Computed values

| Crystal | Symmetry | System | measured | Functional | Result |
|---|---|---|---|---|---|
| SrMgPd2Ga | I-4m2 | - | - | GGA-PBEsol | density of electronic states g(E) within roughly 0.2 eV on either side of the Fermi level 0.454 states/eV per atom; Voigt–Reuss–Hill shear modulus 22.47 GPa; polycrystalline Young's modulus (Hill) 61.14 GPa; elastic constant C$_{11}$ 96.86 GPa; elastic constant C$_{12}$ 48.88 GPa; elastic constant C$_{13}$ 67.07 GPa |
| zinc telluride | P6$_4$22 | +2.4% biaxial strain in the (11-20) plane | unstrained ZnTe (F-43m): band gap 2.3 eV (bulk) | HSE | calculated minimum direct band gap 1.249 eV; total energy per atom referenced to zero strain 9.267 meV per atom; mean in-plane normal stress in the tension-positive convention 2.313 GPa |